DFT results

PBE run on InGe2SbS5, sheet (remark: doubtful) finished: IP = 5.53 eV
r2SCAN+D4 run on Bi₅SbSe₉, isolated sheet finished: IP = 6.06 eV
PBEsol run on SnGeO2, sheet, -1.2% uniaxial strain along a shortest lattice vector finished: IP = 5.49 eV
PBEsol run on Bi₂Te₂Se, isolated sheet, -2% in-plane biaxial strain finished: IP = 5.20 eV
PBEsol run on BiAsS₃, isolated sheet, at the lattice parameters of BiSbS₃ finished: IP = 6.00 eV
HSE03 run on ordered Sn₀.₅Ge₀.₅Sb₂Se₄, isolated sheet finished: IP = 5.32 eV
PBE run on Hf2S3Se, sheet, +3% uniaxial strain in its plane, at right angles to a shortest lattice vector, other dimensions held finished: IP = 6.03 eV
LAK run on MoTe₂, isolated sheet, +2% in-plane biaxial strain finished: IP = 5.02 eV
r²SCAN run on GaSe, isolated sheet, uniaxial strain εxx = +1%, x ∥ shortest lattice vector finished: IP = 6.03 eV
PBE0@PBE run on PtPdS4, sheet, -3% biaxial strain in its plane finished: IP = 6.93 eV
r²SCAN run on SnAs₂Se₂Te₂, isolated sheet (remark: doubtful) finished: IP = 4.76 eV
PBE run on Sn2CO2, sheet, +3% biaxial strain in its plane finished: IP = 7.01 eV
HSE06 run on GeS, isolated sheet, at the lattice parameters of GeSe finished: IP = 5.76 eV
PBE run on ZnCl₂, isolated sheet, +1% in-plane biaxial strain finished: IP = 7.92 eV
PBEsol run on CdNi2Br6, sheet finished: IP = 6.03 eV
PBE+SOC run on WSSe, isolated sheet (remark: doubtful) finished: IP = 4.82 eV